Compound & Space group & Case & Method & Remark & Result \\
\hline
orthorhombic TiPd$_{2}$ & Fmmm, no. 69 & - & WC & - & density of states within about 0.4 eV of the Fermi energy 0.647 states/eV per atom \\
monoclinic Mg$_{3}$Pt$_{6}$CoNi$_{2}$ & C2/m, no. 12 & - & DFT (LDA) & doubtful: it includes the strain energy of another functional's geometry & formation energy -0.44 eV atom⁻¹ \\
orthorhombic LaAuSe$_{2}$ & Pnnm, no. 58 & using the LaAuS$_{2}$ cell parameters & hybrid DFT (HSE06) & - & calculated minimum direct band gap 2.140 eV \\
ZnPb3Te4 & P-43m & - & DFT (r2SCAN) & - & atomic volume 42.5 Å³ per atom \\
tetragonal Au$_{2}$HgSiTe$_{4}$ & I$\bar{4}$2m, no. 121 & - & DFT (r2SCAN) & - & minimum optical phonon frequency ω$_{min}$ at the Γ point (imaginary modes negative) 10.17 cm⁻¹ \\
monoclinic SrCaGe$_{2}$TeS$_{3}$ & Pm, no. 6 & - & DFT-PBEsol & - & Debye temperature from elastic constants 250.5 K \\
tetragonal KMgP & P4/nmm, no. 129 & - & DFT-PBEsol & - & formation energy -0.66 eV atom⁻¹ \\
tetragonal Zr$_{3}$RuZn$_{2}$ & P4/mmm, no. 123 & - & HSEsol & without LO-TO splitting & highest Γ-point phonon frequency 240 cm⁻¹ \\